HSE06 on r2SCAN geometries run on low-density a-InGaZnO4 (ρ = 5.24 g/cm³), In atom (neighbours O at 2.08, 2.12, 2.12, 2.16 and 2.28 Å; nearest metal In at 3.15 Å; 4.24 Å from the defect) at an O vacancy (charge +1; the missing O was bonded to 2 Ga and 1 Zn; nearest metals Ga at 1.8 Å, Ga at 1.8 Å, Zn at 2.2 Å, Ga at 3.2 Å and In at 3.4 Å) (remark: not checked against measurements; a learned potential made the glass; this method's Ga and In couplings were 30 to 70% too small in two measured radicals; the isotropic part lacks core polarization; this form is never the stable one in HSE06) finished: ¹¹⁵In isotropic hyperfine coupling constant = 87.0 MHz, ¹¹⁵In hyperfine coupling tensor principal component (smallest in magnitude) = 83.0 MHz, principal hyperfine parameter Aii of ¹¹⁵In (second largest in magnitude) = 83.0 MHz, largest-magnitude principal value of the ¹¹⁵In hyperfine tensor = 94.0 MHz